Computed values

formula; symmetry; method; remark; CO adsorption energy (RPBE) [eV]
Hg1 Sb4 Sn2 Zn1; I-4; RPBE; relaxed again to a volume 10% larger than its try's; -0.07